| formula | system | theory | remark | passivation reaction energy (negative if exothermic) exchanging atoms with N2 molecules (Fermi level at mid-gap of amorphous In3GaZn2O8) [eV] | passivation reaction energy (negative if exothermic) from NH3, releasing 3/2 H2 (Fermi level at mid-gap of amorphous In3GaZn2O8) [eV] |
|---|---|---|---|---|---|
| V_O + N near the interface of a-HfO2 on a-In3GaZn2O8 | d_int = 0.5 Å (in a-In3GaZn2O8, from interface #2) | HISS | one site in one model; the defect moves or rebonds away from this site; a lower structure may be missing; includes a wider rearrangement of the stack; not checked against measurements | 3.18 | 4.40 |